Calculated properties

* amorphous indium gallium zinc oxide with an atomic ratio of In:Ga:Zn = 1:1:4, Ga atom (bonded to 4 O; 3.42 Å from the defect) at an O vacancy (charge +2; the missing O was bonded to 1 In and 3 Zn; nearest metals Zn at 2.4 Å, Zn at 2.4 Å, Zn at 2.4 Å, In at 2.6 Å and Zn at 3.1 Å): r2SCAN meta-GGA (remark: not checked against measurements; a learned potential made the glass; includes a lasting rearrangement of the glass; without the cell's charged background, about 0.2 eV higher per unit of positive charge; with the core hole its sign may differ) initial-state Ga 1s core-level binding energy shift relative to the Ga average in the defect-free film 0.17 eV, initial-state Ga 1s core-level binding energy shift relative to the same atom in the defect-free structure 0.07 eV
* reduced-density amorphous InGaZnO₄ (ρ = 5.53 g cm⁻³), Ga atom (bonded to 4 O; 3.86 Å from the defect) at an O vacancy holding two H (charge 0; as two H on metals; the missing O was bonded to 1 In, 1 Ga and 1 Zn; nearest metals Zn at 2.6 Å, In at 2.6 Å, Ga at 2.7 Å, Zn at 2.9 Å and Zn at 3.2 Å): r2SCAN meta-GGA (remark: not checked against measurements; a learned potential made the glass; with the core hole its sign may differ) initial-state Ga 1s core-level binding energy shift relative to the Ga average in the defect-free film 0.64 eV, initial-state Ga 1s core-level binding energy shift relative to the same atom in the defect-free structure 0.50 eV
* amorphous indium gallium zinc oxide with an atomic ratio of In:Ga:Zn = 2:2:1, Ga atom (bonded to 5 O; 3.96 Å from the defect) at interstitial H (charge -1; as H on metal; nearest metals In at 1.9 Å, In at 2.0 Å, In at 2.2 Å, Zn at 2.9 Å and Ga at 3.2 Å): r2SCAN meta-GGA (remark: not checked against measurements; a learned potential made the glass; usually not the lowest form at this charge; without the cell's charged background, about 0.2 eV higher per unit of positive charge; with the core hole its sign may differ) initial-state Ga 1s core-level binding energy shift relative to the Ga average in the defect-free film 0.32 eV, initial-state Ga 1s core-level binding energy shift relative to the same atom in the defect-free structure -0.09 eV
* amorphous In-Ga-Zn oxide (In:Ga:Zn = 1:4:1), Ga atom (bonded to 4 O; 2.93 Å from the defect) at an O vacancy (charge +2; the missing O was bonded to 1 In and 2 Ga; nearest metals Ga at 2.1 Å, Ga at 2.3 Å, Ga at 2.5 Å, In at 2.9 Å and Ga at 2.9 Å): r2SCAN meta-GGA (remark: not checked against measurements; a learned potential made the glass; without the cell's charged background, about 0.2 eV higher per unit of positive charge; with the core hole its sign may differ) initial-state Ga 1s core-level binding energy shift relative to the Ga average in the defect-free film 0.18 eV, initial-state Ga 1s core-level binding energy shift relative to the same atom in the defect-free structure -0.06 eV
* amorphous indium gallium zinc oxide with an atomic ratio of In:Ga:Zn = 1:3:2, Ga atom (bonded to 4 O; 3.81 Å from the defect) at an O vacancy (charge 0; the missing O was bonded to 1 In and 2 Ga; nearest metals Ga at 1.5 Å, Ga at 1.6 Å, In at 2.7 Å, Zn at 3.3 Å and In at 3.5 Å): r2SCAN meta-GGA (remark: not checked against measurements; a learned potential made the glass; with the core hole its sign may differ) initial-state Ga 1s core-level binding energy shift relative to the Ga average in the defect-free film 0.23 eV, initial-state Ga 1s core-level binding energy shift relative to the same atom in the defect-free structure -0.07 eV
* a-Ga-Zn-O (cation ratio Ga:Zn = 1:1), Ga atom (bonded to 4 O; 3.76 Å from the defect) at an O vacancy (charge 0; the missing O was bonded to 2 Ga and 1 Zn; nearest metals Ga at 1.4 Å, Zn at 1.8 Å, Ga at 2.1 Å, Ga at 3.3 Å and Zn at 3.3 Å): r2SCAN meta-GGA (remark: not checked against measurements; a learned potential made the glass; with the core hole its sign may differ) initial-state Ga 1s core-level binding energy shift relative to the Ga average in the defect-free film 0.04 eV, initial-state Ga 1s core-level binding energy shift relative to the same atom in the defect-free structure -0.05 eV
* amorphous indium gallium zinc oxide with an atomic ratio of In:Ga:Zn = 1:1:2, Ga atom (bonded to 4 O; 3.16 Å from the defect) at an O vacancy (charge +2; the missing O was bonded to 2 Ga and 1 Zn; nearest metals Ga at 2.1 Å, Zn at 2.4 Å, Zn at 3.1 Å, Ga at 3.2 Å and Zn at 3.5 Å): r2SCAN meta-GGA (remark: not checked against measurements; a learned potential made the glass; without the cell's charged background, about 0.2 eV higher per unit of positive charge; with the core hole its sign may differ) initial-state Ga 1s core-level binding energy shift relative to the Ga average in the defect-free film -0.24 eV, initial-state Ga 1s core-level binding energy shift relative to the same atom in the defect-free structure 0.02 eV
* amorphous-phase Ga₂O₃, Ga atom (bonded to 4 O; 2.57 Å from the defect) at interstitial H (charge -1; as H on metal; nearest metals Ga at 1.7 Å, Ga at 1.8 Å, Ga at 2.6 Å, Ga at 3.2 Å and Ga at 3.4 Å): r2SCAN meta-GGA (remark: not checked against measurements; a learned potential made the glass; usually not the lowest form at this charge; without the cell's charged background, about 0.2 eV higher per unit of positive charge; with the core hole its sign may differ) initial-state Ga 1s core-level binding energy shift relative to the Ga average in the defect-free film -0.03 eV, initial-state Ga 1s core-level binding energy shift relative to the same atom in the defect-free structure -0.01 eV